Computed values

r²SCAN gives Y₁₂Cu₆Bi (space group Im-3) a net μ_spin (SOC) of 1.31 μB per formula unit.
r²SCAN+rVV10 gives TaBS (space group R-3m) an electronic DOS at the Fermi energy of 0.15 per eV per atom.
r²SCAN predicts that Rb₃HgZn₂F₉ (space group P-3m1) has a mean Rb Bader volume of 23.2 Å^3, a mean Hg Bader volume of 17.1 Å^3, a mean Zn Bader volume of 8.5 Å^3 and a mean F Bader volume of 13.9 Å^3.
r²SCAN predicts that AcScPd₂Ga₂ (space group P-3m1) has a mean Ac Bader volume of 26.9 Å^3, a mean Sc Bader volume of 11.1 Å^3, a mean Pd Bader volume of 24.6 Å^3 and a mean Ga Bader volume of 19.2 Å^3.
r²SCAN+U predicts that Ta3W(PO4)6 (space group R3) has a separation of the two highest valence bands in the VBM spin channel of 0.00 eV and an E_VBM − E_VBM(opposite spin) of 2.67 eV.
r²SCAN shifted to the HSE06 gap + spin-orbit coupling predicts that TlPbGaF₆ (space group P312) has an ordinary refractive index at 589 nm of 1.68 and an index of refraction along c at a wavelength of 589 nm of 1.64.
r²SCAN shifted to the HSE06 gap predicts that K₃Nd₂ErO₆ (space group C2/m) (remark: 4f levels left out) has a threshold energy for direct absorption of 1 per micrometer of 5.36 eV, a calculated offset of the absorption onset above the band gap of 0.12 eV, a threshold energy for direct absorption of 10 per micrometer of 5.59 eV, a direct absorption coefficient at 589 nm of 0.00 per μm and an ideal solar cell efficiency η (thickness L = 0.5 μm, direct absorption) of 0.0 %.
r²SCAN gives Y₂Ni₄Al₅ (space group Fmmm) a ρλ along the worst axis of 23.7 ×10⁻¹⁶ Ω m².
r²SCAN+rVV10 gives CsScP2Se4S3 (space group C2) a mean net atomic charge of Cs from Bader analysis of 0.85 e, a mean net atomic charge of Sc from Bader analysis of 1.82 e, a mean net atomic charge of P from Bader analysis of 0.99 e, a mean net atomic charge of Se from Bader analysis of -0.56 e and a mean net atomic charge of S from Bader analysis of -0.80 e.
r²SCAN+rVV10 shifted to the HSE06 gap gives C₇H₅AgN₂ (space group P2₁/c) a threshold energy for direct absorption of 1 per micrometer of 4.37 eV, a calculated offset of the absorption onset above the band gap of 0.37 eV, a threshold energy for direct absorption of 10 per micrometer of 4.46 eV, a direct absorption coefficient at 589 nm of 0.00 per μm and an ideal solar cell efficiency η (thickness L = 0.5 μm, direct absorption) of 0.0 %.
r²SCAN+U predicts that FrFeCr₂O₈ (space group P-3) has a NN Cr–O separation of 1.60 Å, a NN Fe–O separation of 1.99 Å and a NN Fr–O separation of 3.21 Å.
r²SCAN predicts that MgHfCoIr (space group F-43m) has an elastic stiffness constant C11 of 226 GPa, an elastic stiffness constant C12 of 118 GPa and an elastic stiffness constant C44 of 85.7 GPa.
r²SCAN predicts that YbTiSbO6 (space group P312) has an effective density of states for holes at room temperature of 6e+20 per cm³, a separation of the two highest valence bands in the VBM spin channel of 0.00 eV and an E_VBM − E_VBM(opposite spin) of 0.12 eV.
r²SCAN predicts that Ba₂Mo₂N₅ (space group C2/m) has a mean Ba Bader volume of 24.9 Å^3, a mean Mo Bader volume of 11.3 Å^3 and a mean N Bader volume of 15.7 Å^3.
r²SCAN shifted to the HSE06 gap gives Ca₃Ga₂As₄ (space group C2/c) a long-wavelength limit of the optical refractive index n_∞ of 3.10, an ε_∞ of 9.60, a refractive index at 589 nm of 3.73, a Δn(λ → ∞) of 0.211, an optical anisotropy Δn (589 nm) of 0.266 and a threshold energy for direct absorption of 1 per micrometer of 1.95 eV.
r²SCAN predicts that CuNi₃S₈ (space group R-3) has a NN S–S separation of 2.06 Å, a NN Ni–S separation of 2.39 Å and a NN Cu–S separation of 2.44 Å.
r²SCAN + spin-orbit coupling predicts that NaAlB₁₄ (space group Imma) has a spin splitting of the valence band of 0.00 meV, a k-linear spin-splitting coefficient of the valence band of 0.00 eV Å, a conduction-band spin splitting of 0.00 meV and a spin-splitting parameter α of the conduction band of 0.00 eV Å.
r²SCAN predicts that TaNbMnB₄ (space group Imm2) has a density of states at the Fermi level with spin-orbit coupling of 0.25 per eV per atom and a cohesive energy per atom with spin-orbit coupling (SOC) of 6.68 eV atom⁻¹.
r²SCAN gives Y6NiPd2 (space group P21/c) an E_form of -0.46 eV atom⁻¹.
r²SCAN gives CoRh₄Ir₅ (space group P4/mmm) a number of 3d electrons per cobalt atom in filled states of 7.6, an occupied Co 3d band center relative to the Fermi level of -2.84 eV, a number of 4d electrons per rhodium atom in filled states of 8.1, an occupied Rh 4d band center relative to the Fermi level of -3.41 eV, a number of 5d electrons per iridium atom in filled states of 7.9 and an occupied Ir 5d band center relative to the Fermi level of -3.67 eV.
r²SCAN predicts that SrMg₂Zn₉ (space group R-3m) has a number of 3d electrons per zinc atom in filled states of 10 and an occupied Zn 3d band center relative to the Fermi level of -7.85 eV.
r²SCAN gives La₂Co₂Ga (space group Immm) an elastic stiffness constant C44 of 4.8 GPa, an elastic stiffness constant C55 of 10.3 GPa and an elastic stiffness constant C66 of 21.5 GPa.
r²SCAN+rVV10 predicts that Tl2PbTcCl8 (space group P-1) has an E_form of -1.19 eV atom⁻¹.
r²SCAN predicts that Co (space group P6/mmm) has a magnetization M of 1.78 Bohr magnetons per atom. In the lab, Co (close-packed) shows a saturation moment per atom of 1.7 μB.